Calculated properties

Crystal; Space group; Method; net spin moment [Bohr magnetons per atom]
ordered LiC6I0.5Cl0.5; P3, #143; r2SCAN; 0.0
Rb2FeBr5; P4/mmm; r²SCAN+rVV10; 0.0
VCl3; P63/mcm, #193; r²SCAN+U+rVV10; 0.0
Cr2GaN; P63/mmc; r²SCAN+rVV10; 0.0
YCu3P2; P-3m1; r2SCAN; 0.0
BaMnSbF; P4/nmm, #129; PBE; 0.0
CrSnSbO6; P42nm, #102; r²SCAN+U; 0.0
Ba2Mg2TiN4; P42/mcm; r²SCAN+rVV10; 0.0
LaAcBiI5; C2/m, #12; r²SCAN+D4; 0.0
KAu2Zn2; P-3m1, #164; r2SCAN; 0.0
Li2InGaS4; Pc; r2SCAN; 0.0
NH4PCl4; P21, #4; PBE+D3; 0.0